DFT results

wurtzite GaN, gallium-on-nitrogen antisite defect, charge 0, spin 1, about C3v symmetry, nucleus: Ga with 4 N at 1.93 to 1.96 Å, 4.98 Å from the atom with the most spin, mean of 6 alike by HSE -> ⁶⁹Ga nuclear quadrupole coupling eQV_zz/h -5.78 MHz, electric field gradient asymmetry parameter 0.46, spin density integrated over the atom's Voronoi cell 0.009 electrons, integrated s spin density inside the atomic PAW sphere 0.003 electrons, integrated p spin density inside the atomic PAW sphere 0.005 electrons, N_d↑ − N_d↓ in the atom's PAW sphere 0.002 electrons